Simulation summary

Calculations on an In atom (bonded to 6 O; 2.72 Å from the defect) at an O vacancy holding two H (charge +2; as one H on metal and a hydroxyl; the missing O was bonded to 2 In, 1 Ga and 1 Zn; nearest metals Ga at 1.8 Å, In at 2.2 Å, Zn at 2.5 Å, In at 2.5 Å and In at 3.6 Å) in a-InGaZnO (In:Ga:Zn = 2:3:1) with LAK on r2SCAN geometries (remark: such values missed their lab check, which had only other elements; a learned potential made the glass; the sign means little, as η is near 1) yield a quadrupole coupling C_Q of ¹¹⁵In of 280 MHz.
With ωB97M-V/SMD//B3LYP-D4, we obtain for the third intermediate in the aqueous cleavage of the Si-N bond of Si(NH2)3-N(SiH3)2 (a cluster model of silicon nitride) by HF (3 further explicit waters, etchant at 1 mol/L, associative path; at this point: adduct) a Si-N Wiberg bond order (bond to the leaving group) of 0.58, an intrinsic atomic orbital charge on the central Si of 1.75 e and an intrinsic atomic orbital charge on the leaving N of -1.31 e.
Calculations on Sb interstitial in carbon-doped oxide (SiCOH) with CH3:Si = 2:3 (charge 0, mean over cells' lowest sites) with r²SCAN (remark: this method missed its lab check; the glass is a bond-switching model) yield a distance from Sb to its nearest atom of 2.06 Å.
With PBEsol, we obtain for Ti-doped antipolar orthorhombic Pbca ZrO2 with 6.25% of the cation sites occupied by Ti (clamped to the polar phase's (001) plane at -1% biaxial strain, in its own lowest orientation, one quasi-random Zr30Ti2O64 cell) (remark: not checked against measurements) a shortest edge of the pseudocubic cell of 4.980 Å, a middle edge of the pseudocubic cell of 5.076 Å and a longest edge of the pseudocubic cell of 5.196 Å.
Calculations on the gas-phase dissociative ionization e⁻ + Rh(Me-amd)(C2H4)2 → Rh(Me-amd)(C2H4) + C2H4⁺ + 2 e⁻ (Me-amd: N,N'-dimethylacetamidinato) with ωB97M-V//ωB97X-D3(BJ) (remark: not checked against measurements) yield a thermochemical threshold energy at 0 K of 11.71 eV.
Calculations on an In atom (bonded to 5 O; 3.76 Å from the defect) at an O vacancy (charge +2; the missing O was bonded to 3 In and 1 Zn; nearest metals In at 2.3 Å, In at 2.7 Å, Zn at 2.7 Å, In at 2.8 Å and In at 3.4 Å) in a-InGaZnO (In:Ga:Zn = 5:1:3) with r²SCAN (remark: such values missed their lab check, which had only other elements; a learned potential made the glass; includes a lasting rearrangement of the glass) yield a quadrupole coupling C_Q of ¹¹⁵In of -237 MHz and a field-gradient asymmetry η of 0.72.
With PW6B95-D3(BJ)//ωB97X-D3(BJ), we obtain for the reactant complex of the gas-phase reaction WCl5 + SiF(OH)(OSiH3)2 → W(OSiF(OSiH3)2)Cl4 + HCl (doublet; second reactant: a molecular model of a silanol beside a fluoride; surface modeled: silica) (remark: not checked against measurements; strong spin-orbit coupling is left out) an enthalpy at 298 K relative to the separated reactants of -84.2 kJ/mol.
With HSE06-D3(BJ)//r2SCAN+rVV10, we obtain for the reaction [C4H9S]* + MoO2Cl2 → Cl* + [C4H9S]MoO2Cl at a full inhibitor layer of butanethiol (bound by BuSH + OH* → C4H9S* + H2O; 5.2 per nm²), less one molecule per cell, on amorphous InGaZnO4 with 6.9 OH per nm² (1.16 nm² cell) (remark: not checked against measurements; one patch of a glass that a learned potential made; the slab has a lower form) a reaction energy (from the separated reactants to the adsorbed products) of -0.84 eV.